Simulation summary

SmPdCd (P-62m) by DFT (r2SCAN) => density 9.16 g/cm³, energy above competing phases -11 meV/atom, states at Fermi level 0.66 per eV per atom
ThRuZn (Pnma) by DFT (PBEsol) => magnetic moment 0.00 μB/atom
testibiopalladite (PdSbTe) by DFT (r2SCAN) => energy above competing phases -34 meV/atom, states at Fermi level 0.44 per eV per atom
MgO: MgO with 1 C and 2 O added, and 2 Mg removed, in charge state −2, structure f9fd7f by PBEsol => energy from the start -0.77 eV
KTlF2 (P21/m) by r2SCAN+rVV10 => formation energy -2.40 eV/atom
Cu3Ag/Rh(111) by PBE => d-band centre -2.17 eV, lowest exchange energy with the second layer 0.51 eV, overpotential of oxygen reduction 1.58 V, overpotential of hydrogen evolution 0.10 V
ZnBeS₂ (Pmc2₁), no spin by r2SCAN+rVV10 => volume 16.8 Å³/atom
EuHCl (P4/nmm) by DFT (r2SCAN) => magnetic moment 2.33 μB/atom
sodium indate (NaInO₂) (I4₁/amd) by DFT (r2SCAN) => theoretical least direct gap 2.64 eV [measured: NaInO2 (R-3m): band gap = 3.9 eV (powder)]
Ag₂ZnSiO₄ (100) surface (I-4) by r2SCAN+rVV10 => semilocal ionisation energy 6.75 eV, semilocal electron affinity 5.91 eV
layered LiRhO₂ (10-14) surface (R-3m) by band alignment in G0W0 (on r2SCAN's bands) => ionisation energy by G0W0 5.29 eV, electron affinity by G0W0 2.13 eV
Pd₄ZnGa₂Al (P4/mmm) by DFT (PBE) => formation energy -0.64 eV/atom